DFT results

Task: estimate the VASP (PBEsol) result for ZnTe containing 10^16.9 Ag atoms/cm³, grown at 620 °C and anion richness 1 (0 = anion-poor, 1 = anion-rich).
Answer: log10 of the hole concentration in cm⁻³ 18.52, EA − EV 0.0579 eV and supersaturation Δμ -0.865 eV